Simulation summary

Compound & Case & Functional & Remark & net growth per cycle of cobalt at a deposition temperature of 100 °C [atoms/nm²] \\
\hline
Co(acac)2-based thermal ALD of cobalt on cobalt (0001) with HCHO as the reactant gas & doses: 10 Pa for 2 s then 100 Pa for 10 s, with 5 s purges, acac: acetylacetonate & a mean-field microkinetic model on optB88-vdW//rev-vdW-DF2 (worse than guessing on published processes) & this model missed its lab check; the model has no sink for the precursor's carbon, so any that stays limits growth; saturation is unsure, as dense layers rebuild the surface; no growth of Co, with solid C favoured; that may be false, as this functional puts deposition too far uphill & 0.00 \\